Calculated properties

At the SevenNet-l3i5+D3(BJ) (machine-learned potential) level, SrZrO3 in Pnma (+1.5% biaxial strain in the (001) plane) shows a strain-induced change in total energy of 4.980 meV per atom and an average in-plane stress (σxx + σyy)/2 (tensile > 0) of 3.759 GPa.